| formula | symmetry | system | method | result |
|---|---|---|---|---|
| Pt2Te | No. 194 | (0001) surface, slab thickness = 13.0 Å | rVV10 | DOS near E_F (about ±0.2 eV) 0.428 states/eV per atom |
| YNb2Ru3 | P4/mmm | neutral Ru-on-Nb antisite, 24-atom cell | r2SCAN+D3(BJ) | DOS near E_F (about ±0.4 eV) 0.794 states/eV per atom |
| Ir2NiGe4 | - | (001) film, about 11 Å thick (on the ordered crystal's own axes), with Ru for the outermost Ir | DFT-HSE06 | DOS near E_F (about ±0.2 eV) 0.405 states/eV per atom |
| Fe3Sn | - | thin (10-10)-oriented layer, ~9 Å thick, outermost Sn replaced by Ge | DFT-r2SCAN | DOS near E_F (about ±0.2 eV) 0.618 states/eV per atom; spin polarization near the Fermi level -38.86 %; maximum site-projected spin moment 2.838 Bohr magnetons |
| LiRuO3 | No. 62 | (100) surface, slab thickness = 10.3 Å | DFT (LDA) | work function φ 5.29 eV |
| VMn2As | No. 225 | phosphorus at the arsenic position, 1 out of 8 | MACE-MPA-0 (machine-learned potential) | substitution energy E_sub -0.98 eV |
| CdS | No. 59 | (010) surface, slab thickness = 6.4 Å | Stillinger-Weber (force field) | surface energy γ 0.24 J/m2 |
| Y6PtZn5 | No. 65 | (010) surface, slab thickness = 22.3 Å | DFT-r2SCAN | surface energy γ 1.19 J/m2 |
| Cu4Ga3AlSe8 | No. 1 | neutral selenium vacancy defect (site 7 of 8), 32-atom supercell, elemental reference states | PET-OMat-S (machine-learned potential) | ΔE_f 2.72 eV |
| SrAgIn2 | R-3m | (11-20) surface, 4.7 Å film | DFT-r2SCAN | work function φ 3.64 eV |
| Co6Al5Ge | Cmmm | - | PET-OMat-S (machine-learned potential) | G_H 74.75 GPa; isotropic Young's modulus in the Voigt–Reuss–Hill (VRH) scheme 196.1 GPa; Hill-averaged Poisson ratio 0.312; longitudinal wave velocity of the polycrystalline aggregate 6.404 km s⁻¹; aggregate shear-wave velocity V_S 3.350 km s⁻¹; Debye temperature from elastic wave velocities 492.1 K |
| Hg2SSe | No. 122 | (110) surface, slab thickness = 10.6 Å | HISS | theoretical direct band gap 1.421 eV |